{"formula": "CH3CHCH2/Ir(111)", "xc": "rev-vdW-DF2", "zero-point energy change on adsorption (ΔZPE) [eV]": 0.04, "q_Bader(ads) [e]": -0.09, "work-function difference between the surface with and without the adsorbate, one adsorbate per 1.03 nm² [eV]": -0.54, "highest harmonic vibrational frequency of the adsorbate [1/cm]": 3006}
{"formula": "SiH4 on Si-terminated tetragonal MoSi2(112)", "xc": "rev-vdW-DF2", "zero-point energy change on adsorption (ΔZPE) [eV]": 0.02, "q_Bader(ads) [e]": -0.02, "work-function difference between the surface with and without the adsorbate, one adsorbate per 1.24 nm² [eV]": -0.03, "highest harmonic vibrational frequency of the adsorbate [1/cm]": 2177}
{"formula": "CH2CHCCH adsorbed on Ni/Si-terminated NiSi(010) (axes b < a < c)", "xc": "rev-vdW-DF2", "zero-point energy change on adsorption (ΔZPE) [eV]": 0.07, "q_Bader(ads) [e]": -2.06, "work-function difference between the surface with and without the adsorbate, one adsorbate per 1.16 nm² [eV]": -0.51, "highest harmonic vibrational frequency of the adsorbate [1/cm]": 3029}
{"formula": "CH3CH(CH3)OH/Co(0001)", "xc": "rev-vdW-DF2", "zero-point energy change on adsorption (ΔZPE) [eV]": 0.02, "q_Bader(ads) [e]": -0.01, "work-function difference between the surface with and without the adsorbate, one adsorbate per 0.85 nm² [eV]": -1.07, "highest harmonic vibrational frequency of the adsorbate [1/cm]": 3523}
{"formula": "Al/Rh-terminated RhAl(110) with adsorbed AlCl2F", "xc": "rev-vdW-DF2", "remark": "some starts fell apart, so it may be short-lived", "zero-point energy change on adsorption (ΔZPE) [eV]": 0.02, "q_Bader(ads) [e]": -0.20, "work-function difference between the surface with and without the adsorbate, one adsorbate per 1.01 nm² [eV]": 0.71, "highest harmonic vibrational frequency of the adsorbate [1/cm]": 544}
{"formula": "AlH3 adsorbed on Al-terminated θ-CuAl2(001)", "xc": "rev-vdW-DF2", "zero-point energy change on adsorption (ΔZPE) [eV]": 0.08, "q_Bader(ads) [e]": -1.06, "work-function difference between the surface with and without the adsorbate, one adsorbate per 1.46 nm² [eV]": 0.06, "highest harmonic vibrational frequency of the adsorbate [1/cm]": 1276}
{"formula": "Ti(CH3)2Cp2 adsorbed on Al-terminated Al3Ti(110)", "xc": "rev-vdW-DF2", "remark": "some starts fell apart, so it may be short-lived", "zero-point energy change on adsorption (ΔZPE) [eV]": 0.02, "q_Bader(ads) [e]": -0.08, "work-function difference between the surface with and without the adsorbate, one adsorbate per 1.87 nm² [eV]": -0.55, "highest harmonic vibrational frequency of the adsorbate [1/cm]": 3163}
{"formula": "SiH3N(C(CH3)(NCH3))(CH3) adsorbed on Sc/Si-terminated ScSi(010) (axes c < a < b)", "xc": "rev-vdW-DF2", "zero-point energy change on adsorption (ΔZPE) [eV]": -0.03, "q_Bader(ads) [e]": -1.18, "work-function difference between the surface with and without the adsorbate, one adsorbate per 1.16 nm² [eV]": 0.09, "highest harmonic vibrational frequency of the adsorbate [1/cm]": 3065}